Formula  Symmetry  Case  Theory  Remark  Result  experimental value
Al5Ni3  C2/m  neutral Al vacancy (next to 6 Al and 6 Ni), 32-atom supercell  DFT-PBEsol  -  density of states within about 0.4 eV of the Fermi level 0.421 states/eV per atom  -
α-tungsten silicide  -  -  DFT-PBE  -  lattice constant a 3.230 Å; lattice constant c 7.868 Å  a = 3.211, c = 7.829 Å (C11, tetragonal)
Ge2N4Si  P21/m  -  DFT-PBEsol  -  volume 11.7 Å³ per atom  -
OS3Zn4  P-43m  -  DFT-PBE  -  highest zone-centre vibration of the computed cell 374.5 cm⁻¹; energy of mixing from ZnO and ZnS in the F-43m structure 67.71 meV/atom  -
niobium subcarbide (Nb2C)  P-3m1  -  DFT-PBEsol  -  density of states within about 0.2 eV of the Fermi level 0.483 states/eV per atom  -
chalcopyrite magnesium silicon arsenide  -  -  SevenNet-0 (machine-learned potential)  -  volume 24.1 Å³ per atom  -
Fe3Ge2Mn3  Amm2  Co dopant on a Mn site (site 1 of 2), dopant: Co, 16.7%  DFT-PBE  -  density of states within about 0.4 eV of the Fermi level 0.941 states/eV per atom; spin polarisation near the Fermi level 2.53 %; net spin moment of the cell 21.24 μB; largest spin moment on one atom 2.027 μB  -
WCrO4  P-421m  -  DFT-PBEsol  -  lattice constant a 4.688 Å; lattice constant c 5.542 Å  -
FeB-type TiSi  Pnma  (001) surface, 5.0 Å film  DFT-PBE  -  density of states within about 0.2 eV of the Fermi level 1.265 states/eV per atom  -
MgHgZn3S5  Cm  neutral Zn vacancy (site 3 of 3), 30-atom cell  SCAN  doubtful: the moment doesn't fit the electron count, so bands are partly filled on this k-mesh  net spin moment of the cell 1 μB; largest spin moment on one atom 0.183 μB  -
Sn3GeSi2N8  Pm  neutral Si vacancy (site 1 of 2), 28-atom cell  LAK  doubtful: the moment doesn't fit the electron count, so bands are partly filled on this k-mesh  calculated widest gap near the Fermi level 0.612 eV; calculated gap between filled and empty levels 0.000 eV  -
3C-aluminium nitride(110) slab  -  9.3-Å-thick slab  DFT-PBE  -  electron affinity 2.91 eV  AlN (wurtzite, P63mc): electron affinity = 1.9 eV (298 K)
ordered Sn0.25Ge0.25Si0.5O2  P-1  -  HSE06@PBE  -  calculated band gap 4.40 eV  -
Al2C4TaTi5  P3m1  -  SevenNet-0 (machine-learned potential)  -  bulk modulus 163 GPa  -
C3Ta2V(10-10) slab  P-3m1  10.8-Å-thick slab  DFT-PBE  -  work function 4.18 eV  -
FeNi  C2  Co dopant on a Fe site (site 2 of 3), dopant: Co, 16.7%  DFT-PBEsol  -  density of states within about 0.4 eV of the Fermi level 1.016 states/eV per atom; spin polarisation near the Fermi level -45.79 %; net spin moment of the cell 18.3 μB; largest spin moment on one atom 2.615 μB  -
Pb3SSe2(010) slab  Immm  9.1-Å-thick slab  PBE0@PBE  -  calculated smallest direct gap 2.041 eV  -
AlIn2N4Y  Cmmm  -  DFT-PBE  -  shear modulus (Hill average) 89.53 GPa; Young's modulus (Hill average) 228.8 GPa; highest zone-centre vibration of the computed cell 579.1 cm⁻¹; energy of mixing from YAl3N4 and YIn3N4 in the Cmmm structure 37.91 meV/atom; Poisson's ratio (Hill average) 0.278; longitudinal speed of sound in a polycrystal 6.550 km/s  -
CoScTe(110) slab  F-43m  6.4-Å-thick slab  DFT-PBEsol  -  work function 3.62 eV  -
BZO (BaZrO3)  I4/mcm  Sb dopant on a Zr site, 1/6 substitution  DFT-PBE  -  substitution energy 7.10 eV  -
1T-HfS2  P-3m1  -  optB88-vdW  -  energy of formation -1.87 eV per atom  -
HfTaNbC3  P3m1  neutral C vacancy (next to 3 Hf and 3 Ta), 24-atom cell, from the pure elements  LAK  doubtful: it includes the strain energy of another functional's geometry  defect formation energy 1.36 eV  -
ordered Sn0.25Ge0.125Si0.625  P-42m  neutral Sn-on-Ge antisite defect, 32-atom supercell, referenced to the pure elements  PET-MAD-S 1.6 (machine-learned potential)  -  defect formation energy 0.24 eV  -
2H-carborundum(10-10) slab  P63mc  H-terminated 8.0 Å slab  HSE06@PBE  -  ionization potential 5.59 eV  -